Simulation summary

## Ga3 Ge1 Y2 (Pmm2, No. 25)
r²SCAN results
average interband ε₂ between 800 and 2500 nm: 11

## Y5PdCu4 (P4/mmm)
r²SCAN results
intraband plasma frequency: 4.63 eV
root-mean-square Fermi velocity: 5.43 ×10⁵ m/s
ρ_0λ product: 12.9 ×10⁻¹⁶ Ω m²
minimum unscreened plasma frequency: 3.52 eV
largest principal plasma frequency: 5.09 eV
resistivity–mean free path product along the best axis: 10.7 ×10⁻¹⁶ Ω m²